DFT results

Ti5Al2Sn [Fmmm], (001) surface by DFT (r2SCAN) -> work function 3.9 eV
hexagonal Ta2FeAl3 [P63/mmc, #194], (11-20) face by DFT (r2SCAN) -> work function 4.3 eV
cubic TaSn [P213, #198], (201) face by DFT (r2SCAN) -> work function 4.3 eV
CaRhBi [Pnma], (210) surface by r2SCAN+rVV10 -> work function 3.7 eV
La2Cu2Ge3 [Cmcm], (112) surface by DFT (r2SCAN) -> work function 3.5 eV
orthorhombic Nb3GaC [Cmcm, #63], (010) face by DFT (r2SCAN) -> work function 4.6 eV
monoclinic Ag3Sn4Se8 [C2/m, #12], (010) face by r2SCAN+rVV10 -> work function 4.9 eV
trigonal divanadium carbide (V2C) [P-3m1, #164], (01-12) face by r2SCAN+rVV10 -> work function 4.1 eV
tetragonal Nd2MgNi2 [P4/mbm, #127], (110) face, spin-unpolarized by DFT (r2SCAN) -> work function 3.1 eV
AuCu3-type YIn3, (211) face by DFT (LDA) -> work function 4.0 eV
orthorhombic Sc2BiTe [Pbcm, #57], (100) face by r2SCAN+rVV10 -> work function 3.5 eV
tetragonal Fe3Ni4Ga [I4/mmm, #139], (114) face by DFT (r2SCAN) -> work function 4.9 eV
rhombohedral La3Pd4 [R-3, #148], (4-3-11) face by DFT (r2SCAN) -> work function 3.0 eV
tetragonal Hf2TaSi2 [P4/mbm, #127], (310) face by DFT (r2SCAN) -> work function 4.2 eV
B1 lanthanum monotelluride, (100) face by r2SCAN+rVV10 -> work function 2.9 eV
TiTa4Nb4 [I4/mmm], (101) surface by r2SCAN+rVV10 -> work function 3.8 eV